First-principles data

SevenNet-0 (machine-learned potential) gives MgHg<sub>7</sub>S<sub>5</sub>Se<sub>3</sub> (space group No. 156) a lowest optical phonon at the zone centre (negative if imaginary) of 12.63 cm⁻¹.
rev-vdW-DF2 predicts that CdCN2 (space group P21/c) (on the lattice of HgCN2) (remark: doubtful) has a hole mass (harmonic mean over directions) of 1.923 m_e.
MACE-MPA-0 (machine-learned potential) gives CaCuCl<sub>4</sub> (space group No. 140) a formation energy of -1.50 eV/atom.
SevenNet-l3i5+D3(BJ) (machine-learned potential) predicts that CdHgZn<sub>2</sub>S<sub>4</sub> (space group No. 6) has a lowest optical phonon at the zone centre (negative if imaginary) of 32.50 cm⁻¹.